Calculated properties

With r²SCAN, we obtain for NbVWMo (space group F-43m) a R(450 nm) of 58 %, a R(550 nm) of 58 %, a R(633 nm) of 59 % and a R(650 nm) of 59 %.

With r²SCAN, we obtain for orthorhombic Mg₃RhGa (space group Pmmn) a R(450 nm) of 56 %, a R(550 nm) of 56 %, a R(633 nm) of 58 % and a R(650 nm) of 58 %.

Calculations on hexagonal Hf₂TaZn₆ (space group P6/mmm) with r²SCAN yield a R(450 nm) of 45 %, a R(550 nm) of 48 %, a R(633 nm) of 53 % and a R(650 nm) of 53 %.

With r²SCAN, we obtain for hexagonal Zr₂TaZn₆ (space group P6/mmm) a R(450 nm) of 45 %, a R(550 nm) of 49 %, a R(633 nm) of 54 % and a R(650 nm) of 55 %.

With r²SCAN, we obtain for rhombohedral BaCuZnGa (space group R3m) a R(450 nm) of 34 %, a R(550 nm) of 56 %, a R(633 nm) of 56 % and a R(650 nm) of 54 %.

Calculations on monoclinic Sc₈IrPd₂ (space group C2/m) with r²SCAN yield a R(450 nm) of 40 %, a R(550 nm) of 48 %, a R(633 nm) of 49 % and a R(650 nm) of 50 %.

With r²SCAN, we obtain for rhombohedral La₂Ni₆B (space group R3̄m) a R(450 nm) of 52 %, a R(550 nm) of 53 %, a R(633 nm) of 54 % and a R(650 nm) of 53 %.

Calculations on CuGaAl (space group P42/mmc) with r²SCAN yield a R(450 nm) of 71 %, a R(550 nm) of 61 %, a R(633 nm) of 47 % and a R(650 nm) of 45 %.

With r²SCAN, we obtain for tetragonal AgGa₈Al₂ (space group P4/mmm) a R(450 nm) of 90 %, a R(550 nm) of 89 %, a R(633 nm) of 89 % and a R(650 nm) of 89 %.

With r²SCAN, we obtain for trigonal SrGe₂ (space group P3̄m1) a R(450 nm) of 47 %, a R(550 nm) of 47 %, a R(633 nm) of 47 % and a R(650 nm) of 47 %.

With r²SCAN, we obtain for trigonal Zn₄Ga₇Al (space group P3̄m1) a R(450 nm) of 86 %, a R(550 nm) of 82 %, a R(633 nm) of 78 % and a R(650 nm) of 78 %.

With r²SCAN, we obtain for monoclinic Ba₂Au₆ZnSn (space group C2/m) a R(450 nm) of 57 %, a R(550 nm) of 61 %, a R(633 nm) of 62 % and a R(650 nm) of 63 %.

With r2SCAN+U+rVV10, we obtain for rhombohedral HgMnF₂ (space group R3̄m) a R(450 nm) of 33 %, a R(550 nm) of 34 %, a R(633 nm) of 35 % and a R(650 nm) of 35 %.

Calculations on tetragonal Y₅IrTe₄ (space group I4/mmm) with r2SCAN+rVV10 yield a R(450 nm) of 33 %, a R(550 nm) of 29 %, a R(633 nm) of 22 % and a R(650 nm) of 21 %.

Calculations on BaLaNi2 (space group Amm2) with r²SCAN yield a R(450 nm) of 53 %, a R(550 nm) of 52 %, a R(633 nm) of 51 % and a R(650 nm) of 51 %.

Calculations on trigonal Ba₃Cu₂Zn₂P₄ (space group P3̄m1) with r²SCAN yield a R(450 nm) of 36 %, a R(550 nm) of 40 %, a R(633 nm) of 40 % and a R(650 nm) of 40 %.

Calculations on orthorhombic CaNiAl (space group Pnma) with r²SCAN yield a R(450 nm) of 61 %, a R(550 nm) of 60 %, a R(633 nm) of 58 % and a R(650 nm) of 59 %.

Calculations on monoclinic Mg₂Cu₃Ge₂ (space group C2/m) with r²SCAN yield a R(450 nm) of 57 %, a R(550 nm) of 61 %, a R(633 nm) of 64 % and a R(650 nm) of 64 %.

With r²SCAN, we obtain for Ca2Zn5Al3 (space group P-4m2) a R(450 nm) of 62 %, a R(550 nm) of 57 %, a R(633 nm) of 58 % and a R(650 nm) of 60 %.

With r²SCAN, we obtain for tetragonal Mg₅In₂Ga (space group I4/mmm) a R(450 nm) of 84 %, a R(550 nm) of 84 %, a R(633 nm) of 84 % and a R(650 nm) of 83 %.

With r²SCAN, we obtain for monoclinic LaRuH₅ (space group P2₁/m) a R(450 nm) of 31 %, a R(550 nm) of 26 %, a R(633 nm) of 26 % and a R(650 nm) of 26 %.

With r²SCAN, we obtain for tetragonal Y₂MnPdC (space group P4/mmm) a R(450 nm) of 40 %, a R(550 nm) of 40 %, a R(633 nm) of 50 % and a R(650 nm) of 51 %.

With r²SCAN, we obtain for LiSmSn (space group P63mc) a R(450 nm) of 38 %, a R(550 nm) of 47 %, a R(633 nm) of 51 % and a R(650 nm) of 50 %.

Calculations on tetragonal Y₅AgZn₄ (space group P4/mmm) with r²SCAN yield a R(450 nm) of 46 %, a R(550 nm) of 48 %, a R(633 nm) of 48 % and a R(650 nm) of 49 %.